Ga2InSb3 (space group P3m1) / PET-OMAD-S (machine-learned potential) / elastic constant C44: 19.58 GPa / Poisson's ratio (Hill average): 0.281 / Vickers hardness (empirical estimate): 3.455 GPa / longitudinal speed of sound in a polycrystal: 3.656 km/s / transverse speed of sound in a polycrystal: 2.018 km/s / elastic Debye temperature: 214.2 K
Al2Ga3InN6 (space group P3m1) / PET-OMAD-S (machine-learned potential) / elastic constant C44: 78.17 GPa
BGaP2 (space group R3m) / PET-OMat-S (machine-learned potential) / elastic constant C44: 67.15 GPa / Poisson's ratio (Hill average): 0.219 / Vickers hardness (empirical estimate): 10.88 GPa / longitudinal speed of sound in a polycrystal: 7.370 km/s / transverse speed of sound in a polycrystal: 4.422 km/s / elastic Debye temperature: 577.3 K
HfN6Nb4Ta (space group P3m1) / PET-OMat-S (machine-learned potential) / elastic constant C44: 163.6 GPa